- bare Cu(111), tricarbonyl(trimethylenemethane)ruthenium adsorbed on a full inhibitor layer of hexafluoroacetylacetone (enol) (bound by Hhfac → C5HO2F6* + ½ H2; 2.7 per nm²), 1.48 nm² cell, gas at 10 Pa: transition-state theory on optB88-vdW//r2SCAN+rVV10 (remark: not checked against measurements; with estimated vibrations) log₁₀ of the equilibrium fractional surface coverage of the undissociated molecule at 250 °C, reactions excluded -9.4